DFT results

1. InGaZnO4 in the amorphous phase, 12 O atoms (those within 4 Å of the defect) at interstitial H (charge -1; as H on metal; nearest metals Zn at 1.6 Å, In at 1.9 Å, Zn at 2.6 Å, Ga at 3.0 Å and In at 3.3 Å): r2SCAN (remark: not checked against measurements; a learned potential made the glass; usually not the lowest form at this charge; without the cell's charged background, about 0.2 eV higher per unit of positive charge) mean initial-state O 1s binding-energy shift (relative to the same atoms without the defect) -0.08 eV